Computed values

## ordered In0.5Al0.5SiSe3 (No. 140)
r2SCAN+rVV10 results
enthalpy of formation: -0.60 eV/atom

## Ba3(O2)4 (No. 65)
r2SCAN+rVV10 results
enthalpy of formation: -1.74 eV/atom

## MgInGaF6 (No. 62)
r2SCAN results
enthalpy of formation: -2.99 eV/atom

## CaGa4O7 (No. 15)
r2SCAN results
enthalpy of formation: -2.31 eV/atom

## Sc4Sn2N3 (No. 164)
r2SCAN results
enthalpy of formation: -1.50 eV/atom

## Sr2Cu2MgTiS6 (No. 14)
r2SCAN+rVV10 results
enthalpy of formation: -1.57 eV/atom

## SnHPO3 (Cc)
r2SCAN results
enthalpy of formation: -1.63 eV/atom

## Ag15Cd4O20 (No. 83)
r2SCAN results
enthalpy of formation: -0.28 eV/atom

## Co16Al15B (No. 13)
r2SCAN results
enthalpy of formation: -0.47 eV/atom

## La4Pt2ThTe8 (I-4)
r2SCAN+rVV10 results
enthalpy of formation: -1.53 eV/atom

## Ta4ReN3 (No. 187)
r2SCAN results
enthalpy of formation: -0.91 eV/atom

## TiCuBi (No. 129)
r2SCAN results
enthalpy of formation: 0.11 eV/atom

## Sr16CuHf15O45F3 (R3)
r2SCAN results
enthalpy of formation: -3.59 eV/atom

## Hf9C2N8 (No. 2)
r2SCAN results
enthalpy of formation: -1.76 eV/atom

## Nb2VTe4 (No. 12)
r2SCAN results
enthalpy of formation: -0.58 eV/atom

## Sc2AsS (P63/mmc)
r2SCAN results
enthalpy of formation: -1.84 eV/atom

## CoNi3Pt2 (No. 2)
r2SCAN results
enthalpy of formation: -0.06 eV/atom

## ScHfZn4 (F-43m)
r2SCAN results
enthalpy of formation: -0.31 eV/atom

## Sc6Hf7Ti3AsTe31 (No. 156)
r2SCAN results
enthalpy of formation: -0.99 eV/atom

## Rb2GdThO3N (No. 6)
r2SCAN+rVV10 results
enthalpy of formation: -2.52 eV/atom

## BaLaBeO3F (No. 12)
r2SCAN+rVV10 results
enthalpy of formation: -3.32 eV/atom

## MgIn2Te3 (R3m)
r2SCAN+rVV10 results
enthalpy of formation: -0.53 eV/atom

## Ti2Nb4N3Cl5F (No. 8)
r2SCAN+D4 results
enthalpy of formation: -1.70 eV/atom

## HfMnNi4 (F-43m)
r2SCAN results
enthalpy of formation: -0.41 eV/atom